Simulation summary

rubidium telluride Rb2Te2 [Pbam, No. 55]; r²SCAN+rVV10 with independent particles and HSE06's gap; polarization anisotropy of the absorption onset 1.31 eV; ion-clamped dielectric constant within the independent-particle approximation (IPA) 5.37; photovoltaic efficiency limit for an absorber thickness of 500 nm 19.9 %; absorption coefficient at 589 nm 7.19 per μm
cesium silver tantalum telluride Cs2AgTaTe4 [P-1, No. 2]; r²SCAN+rVV10; net magnetic moment μ 0.0 μB/atom